{"formula": "Nd₆TcO₁₂", "sg": "R3̄, rhombohedral", "xc": "r2SCAN meta-GGA", "electron eff. mass (ab plane) [m0]": 9.0, "electron effective mass along the c axis [m0]": 5.7}
{"formula": "NaPtPS₄", "sg": "I4/mcm, tetragonal", "xc": "r2SCAN meta-GGA", "electron eff. mass (ab plane) [m0]": 1.0, "electron effective mass along the c axis [m0]": 0.36}
{"formula": "C₂₀H₁₄ClNO₃", "sg": "P1̄, triclinic", "xc": "r²SCAN+rVV10", "electron effective mass at 17° from the normal to the ac plane [m0]": 14, "effective mass m_n* for electrons 17° away from the a axis [m0]": 28}
{"formula": "RbCuSe₄", "sg": "P2₁2₁2₁, orthorhombic", "xc": "r²SCAN+rVV10", "conduction-band effective mass along a [m0]": 0.26, "effective mass of electrons along the crystallographic b axis [m0]": 7.0, "electron effective mass along the c axis [m0]": 8.6}